DFT results

When the (11-20) surface of wurtzite ZnTe (P63mc) (10.9 Å film) is calculated with GGA-PBE, the electron affinity is 3.5 eV. Experiment gives ZnTe (zincblende, F-43m) an electron affinity of 3.53 eV (300 K).
When the (10-10) surface of wurtzite InN (P63mc) (12.4 Å film) is calculated with r²SCAN, the electron affinity is 4.9 eV. Experimentally, InN (P63mc) has an electron affinity of 5.8 eV (approximate value).
When the (11-20) surface of ilmenite-type LiTaO3 (R-3) (10.5 Å film) is calculated with GGA-PBE, the electron affinity is 2.9 eV.
When the (11-20) surface of NaBiS2 (R-3m) (8.0 Å film) is calculated with PBE+D3(BJ), the electron affinity is 2.9 eV.
We ran AM05 on a two-dimensional structure of Ge1 O4 Pb1 Zn2 (remark: doubtful) and found that its electron affinity is 1.9 eV.
When a two-dimensional structure of Se1 Te1 W1 is calculated with GGA-PBEsol, the electron affinity is 3.4 eV.
When a two-dimensional structure of rhombohedral ordered GaTe₀.₅Se₀.₅ (R3m, rhombohedral) (3-layer) is calculated with PBE+D3(BJ) (remark: doubtful), the electron affinity is 4.8 eV.
We ran revPBE on the (10-10) surface of wurtzite GaP (P63mc) (10.1 Å film) and found that its electron affinity is 3.6 eV. In experiments on GaP (cubic, F-43m), the electron affinity is 3.8 eV.
When the (11-20) surface of MgCd2S2Se (P3m1) (6.3 Å film) is calculated with PBEsol+D3, the electron affinity is 3.7 eV.
When a two-dimensional structure of monoclinic ordered Hf₀.₅Zr₀.₅S₂ (C2/m, monoclinic) (number of layers: 1) is calculated with optB88-vdW, the electron affinity is 5.5 eV.
When a (10-10)-oriented surface of rhombohedral Ag1 Cl2 Li1 (R-3m, rhombohedral) (5.4 Å thick) is calculated with GGA-PBEsol, the electron affinity is 3.5 eV.
We ran RPBE on a (110)-oriented surface of orthorhombic ordered Zr₀.₅Ti₀.₅O₂ (Pmc2₁, orthorhombic) (7.2 Å thick) and found that its electron affinity is 4.0 eV.
When a (001)-oriented surface of monoclinic zinc metasilicate (ZnSiO₃) (C2/m, monoclinic) (16.6 Å thick) is calculated with GGA-PBEsol, the electron affinity is 4.9 eV.
We ran PBE+D3 on the (100) surface of AgO4I (I-42m) (10.4 Å film) and found that its electron affinity is 6.0 eV.
When a (010)-oriented surface of monoclinic S1 Sb2 Se1 Te1 (P2₁/m, monoclinic) (6.1 Å thick) is calculated with GGA-PBE (remark: doubtful: the cell's symmetry or starting geometry may have kept it from a lower structure), the electron affinity is 4.5 eV.
When the (11-20) surface of rhombohedral BiAlO3 (R3c) (8.0 Å film) is calculated with HSE06@PBE, the electron affinity is 3.3 eV.